Calculated properties

LDA run on SiGe7 in Pmm2, No. 25, shear strain of +2.25% between the [100] and [010] directions finished: theoretical smallest direct gap = 0.517 eV